Crystal  Method  Remark  Result
a-HfO2 with an AgSi3 overlayer  r²SCAN with HSE06 band edges  a learned potential made the glass; doubtful  hole injection barrier 4.26 eV
Os(0001) on wolframite-structured ZnWO4(010)  r²SCAN+rVV10  this method failed a lab check: a work of adhesion's change between two substrates  work of separation 1.26 J/m2; work of adhesion (capped at twice the metal surface energy) 1.26 J/m2; equilibrium contact angle 131 °